DFT results

We ran PBEsol on F substituting for O (next to 1 Fe and 1 Mn) in Sr3MnFeO7 (space group I4mm) (1 in 28) and found that its D(E) averaged from about 0.4 eV below to about 0.4 eV above E_F is 0.251 states/eV per atom and its maximum spin magnetic moment on a single atom is 2.738 Bohr magnetons.
When Sr7CaNi2S12 (space group R32) is calculated with PBEsol, the cell volume per atom is 22.4 Å3/atom.
When rhombohedral La2AsBi (10-10) (space group R-3m, rhombohedral) (t_film = 7.7 Å) is calculated with HSE06 (remark: doubtful: it includes the strain energy of another functional's geometry), the surface energy per unit area is 1.11 J m⁻².
We ran r2SCAN on the (100) surface of CsCu2Cl2I (space group P21/m) (7.1 Å film) and found that its calculated minimum direct energy gap is 2.504 eV.
When monoclinic KTlS (100) (space group P21/m, monoclinic) (t_film = 11.1 Å) is calculated with HSE06, the mean nearest-neighbour distance is 2.939 angstrom, the film thickness (nucleus to nucleus) is 8.945 angstrom and the separation of the closest pair of atoms is 2.783 angstrom.
We ran r2SCAN+SOC on Ir substituting for Ge in Ti5Ge3 (space group P63/mcm) (1 in 12) and found that its D(E) averaged from about 0.4 eV below to about 0.4 eV above E_F is 0.742 states/eV per atom.
When orthorhombic RbAu2AsS4 (010) (space group I222, orthorhombic) (t_film = 11.8 Å) is calculated with HISS, the calculated VBM–CBM gap is 3.10 eV.
When bismuth incorporated on the lead sublattice (BiPb) (6-fold site) in orthorhombic Pb2STe (space group Pmc21, orthorhombic) (1/16 substitution) is calculated with LDA (remark: doubtful: it includes the strain energy of another functional's geometry), the substitution energy is 0.84 eV.